First-principles data

B3LYP-D4/C-PCM with 12 explicit outer waters gives [Zr(C2H6O7P2)(H2O)6]²⁺ dissolved in water (square antiprismatic, singlet, ligand bound by 2 phosphoryl O, protonated at alcohol O and phosphoryl O ×2; ligand, in any protonation state: 1-hydroxyethane-1,1-diphosphonate) a mean coordination bond length ⟨Zr–O(phosphoryl)⟩ of 2.114 Å, an average Zr–OH₂ bond length of 2.271 Å, a number of hydrogen bonds donated to outer-sphere water molecules of 10 and a total number of HBs accepted from the outer solvating waters of 4. B3LYP-D4/C-PCM with 12 explicit outer waters predicts that aqueous-phase [Zr(HPO4)(OH)3(H2O)2]− (octahedral, singlet, ligand bound by 1 phosphoryl O, protonated at phosphoryl O; ligand, in any protonation state: phosphate) has a mean coordination bond length ⟨Zr–O(phosphoryl)⟩ of 2.116 Å, an average Zr–O(hydroxide) bond length of 2.015 Å, an average Zr–OH₂ bond length of 2.330 Å, a number of hydrogen bonds donated to outer-sphere water molecules of 4 and a total number of HBs accepted from the outer solvating waters of 6.